First-principles data

## Ba2InNbO6 [Fm-3m], O 1s core level
hybrid DFT (HSE06) results
EB measured from E_VBM: 526.17 eV

## LaY7O12 [C2/c], La 3d5/2 core level
hybrid DFT (HSE06) results
EB measured from E_VBM: 826.28 eV

## epsilon-molybdenum(VI) oxide, Mo 3d photoelectron line, reference: molybdenum, in space group 229
DFT (r2SCAN) results
EB measured from E_VBM: 230.09 eV
XPS binding energy shift: 2.19 eV
ΔBE (initial-state contribution): 0.50 eV
final-state contribution to the CLS: 1.69 eV

## Sn3GeTe4 [R3m], Ge 3d core level, reference: germanium, in space group 227
DFT (r2SCAN) results
EB measured from E_VBM: 30.10 eV
XPS binding energy shift: 0.74 eV
ΔBE (initial-state contribution): 0.81 eV
final-state contribution to the CLS: -0.07 eV